DFT results

Compound, Symmetry, Case, Theory, Result
GaB₂P₂Sb, P3m1, -, vdW-DF3-opt1, computed lowest direct bandgap 0.446 eV
Sr4ZnCdSi4O2S12, P-4, -, MACE-MPA-0 (machine-learned potential), V/N 23.5 Å3/atom
ErAlSi2, P-3m1, -, PET-OMat-S (machine-learned potential), E_f -0.41 eV/atom
Sc₅Co, C2/m, (001) plane strained biaxially by +1%, r2SCAN, maximum distance from Co to its first-shell neighbors 2.810 Å; perpendicular strain ε⊥ along the (001) normal -0.820 %